Simulation summary

1. 2H-gallium monoarsenide, (11-20) slab, 4.0 Å film: PBEsol calculated band gap 1.74 eV; vs lab value: bulk GaAs (zincblende, F-43m): band gap 1.42 eV (298 K)
2. Na<sub>2</sub>ReI<sub>3</sub>Br<sub>3</sub>, 2D sheet: PBE electron affinity 5.06 eV
3. CdO (Fm-3m), (001) surface, 18.8 Å film: PBEsol (remark: doubtful) work function 4.93 eV
4. Sc<sub>3</sub>Al<sub>2</sub>InN<sub>6</sub> (Pmm2): PBEsol volume 10.5 Å³/atom